Computed values

We ran r2SCAN+rVV10 on single In atom on free-standing monolayer 1H-MoSe2 with one Se of the top layer substituted by O (at its adsorption site for approach from above) (remark: the spin state depends on the k-mesh) and found that its In magnetic moment (Hirshfeld) is 0.00 Bohr magnetons and its total spin moment of the cell is 1 Bohr magnetons.

We ran r2SCAN+rVV10 on lone In atom on a substrate-free pristine 1T-ZrS2 single layer (at its final position after adsorption) (remark: the spin state depends on the k-mesh) and found that its In magnetic moment (Hirshfeld) is 0.00 Bohr magnetons and its total spin moment of the cell is 1 Bohr magnetons.

When one In atom on free-standing monolayer 1T-HfSe2 with one Se vacancy in the upper face (where it lands from above) is calculated with r2SCAN+rVV10 (remark: the spin state depends on the k-mesh), the In magnetic moment (Hirshfeld) is 0.52 Bohr magnetons and the total spin moment of the cell is 3 Bohr magnetons.

When 1T-HfS2 monolayer, free-standing, with one top-side S point vacancy and one In atom (at the transition state for crossing the sheet) is calculated with r2SCAN+rVV10 (remark: the spin state depends on the k-mesh), the In magnetic moment (Hirshfeld) is 0.02 Bohr magnetons and the total spin moment of the cell is 1 Bohr magnetons.